First-principles data

[LDA] intermetallic MnGa₂ (space group P4/mmm, No. 123): magnetization M = 0.44 μ_B/atom
[WC] intermetallic ZrMnRh₂ (space group P4/mmm, No. 123): magnetization M = 0.00 μ_B/atom
[r2SCAN] iron silicide (Fe₂Si) (space group P-62m, No. 189), under 1.5 GPa: magnetization M = 1.50 μ_B/atom
[HSE06] PuNTe (space group P4/nmm, No. 129), (001) biaxial strain, ε = +1%: magnetization M = 1.18 μ_B/atom
[r2SCAN] intermetallic TiMnRuAl (space group F-43m, No. 216), parallel spin configuration: magnetization M = 0.54 μ_B/atom
[HSE06] lanthanum chromium selenide (LaCrSe₃) (space group R-3, No. 148): magnetization M = 0.00 μ_B/atom
[r2SCAN] MnGe₄Te₅ (space group I4, No. 79) (remark: not the ground state): magnetization M = 0.50 μ_B/atom
[r2SCAN] NiMoF6 (space group R-3): magnetization M = 0.00 μ_B/atom
[MVS] MnPtS2 (space group R-3m): magnetization M = 0.74 μ_B/atom
[r2SCAN] intermetallic WFe₂Ni (space group P4/mmm, No. 123), (001) biaxial strain, ε = +0.8%: magnetization M = 0.51 μ_B/atom
[HSE06] CoPd4Ni2Cu (space group P4mm) (remark: doubtful: it relaxed to a cell whose proportions differ from the given one's by over 8%): magnetization M = 0.69 μ_B/atom
[PBEsol] intermetallic Co₄Ag₃Al (space group Cm, No. 8), FM: magnetization M = 0.70 μ_B/atom
[PBEsol] Fe5Co2 (space group C2/m), +3% uniaxial strain along [010]: magnetization M = 2.28 μ_B/atom
[r2SCAN] intermetallic FePd₈ (space group I4/mmm, No. 139), (101)-layered antiferromagnetic order: magnetization M = 0.00 μ_B/atom
[r2SCAN] CrWN2 (space group Cm): magnetization M = 0.00 μ_B/atom
[TPSS] calcium chromium oxide (CaCrO₂) (space group P4/mmm, No. 123) (remark: not the ground state): magnetization M = 0.76 μ_B/atom
[WC] strontium chromium oxide (SrCr₂O₅) (space group P2₁/m, No. 11): magnetization M = 0.00 μ_B/atom
[HSE06] intermetallic PuAl₂ (space group Fd-3m, No. 227) (remark: not the ground state): magnetization M = 1.95 μ_B/atom
[LDA] barium cobalt silicide (BaCo₂Si) (space group P6₃/mmc, No. 194), (0001) biaxial strain, ε = -3.6%: magnetization M = 0.00 μ_B/atom
[r2SCAN] CrMoN2 (space group P4/mmm), at 9 GPa (remark: doubtful): magnetization M = 0.34 μ_B/atom
[r2SCAN] gadolinium yttrium aluminum oxide (GdY₃Al₄O₁₂) (space group Pm, No. 6), same cell size and shape as GdY₃Sc₄O₁₂: magnetization M = 0.35 μ_B/atom
[BEEF-vdW] intermetallic Co₃Pt (space group I4/mmm, No. 139), -4.5% strain along the [001] axis, no transverse cell relaxation: magnetization M = 1.36 μ_B/atom
[r2SCAN] MoLa₄SbSe₂ (space group P2/m, No. 10): magnetization M = 0.15 μ_B/atom
[r2SCAN+SOC] VSTe (space group P2/m, No. 10): magnetization M = 0.34 μ_B/atom